## GeSiO4 (space group Cmmm), +1% biaxial strain in the (100) plane
DFT (PBE) results
average volume per atom: 9.0 Å³ per atom